Calculated properties

DFT (LDA) gives ScAgTe2 [P-421m] (remark: without LO-TO splitting) a highest optical phonon frequency at Γ of 206 1/cm.
DFT (r2SCAN) gives the barium copper oxide BaCu3O4 [Cmmm] (+2% biaxial strain in the (010) plane) (remark: without LO-TO splitting) a highest optical phonon frequency at Γ of 578 1/cm.
hybrid DFT (HSE06) predicts that Zn2HgAsI3 [Pm] (+2.4% biaxial strain in the (010) plane) (remark: without LO-TO splitting) has a highest optical phonon frequency at Γ of 252 1/cm.
PBEsol+D3(BJ) gives CaZnAsI [R-3m] (remark: without LO-TO splitting) a highest optical phonon frequency at Γ of 273 1/cm.
DFT (LDA) predicts that SbGaTe3 [P21/m] (remark: without LO-TO splitting) has a highest optical phonon frequency at Γ of 213 1/cm.
hybrid DFT (HSE06) predicts that ordered ZrW0.5Mo1.5N3 [P312] (remark: without LO-TO splitting) has a highest optical phonon frequency at Γ of 614 1/cm.
PET-MAD-S 1.6 (machine-learned potential) predicts that NiPtPd8Bi2 [C2/m] (at 6 GPa) (remark: without LO-TO splitting) has a highest optical phonon frequency at Γ of 206 1/cm.
DFT-PBEsol gives MgZnTe2 [Pmc21] (-1.2% biaxial strain in the (100) plane) (remark: without LO-TO splitting) a highest optical phonon frequency at Γ of 262 1/cm.